Simulation summary

In experiments on Si3N4 (amorphous), the band gap is 5.0 eV (298 K). r2SCANh gives β-Si$_3$N$_4$ (P6$_3$/m) a computed largest E$_g$ near the Fermi energy of 5.775 eV and a computed energy of the lowest unoccupied state relative to the highest occupied state of 5.775 eV.

DFT-LDA gives a neutral Ti vacancy defect in Ti$_2$LaKO$_6$ (P4/mmm) (40-site supercell) (remark: doubtful: the moment doesn't fit the electron count, so bands are partly filled on this k-mesh) a computed largest E$_g$ near the Fermi energy of 1.861 eV and a computed energy of the lowest unoccupied state relative to the highest occupied state of 0.000 eV.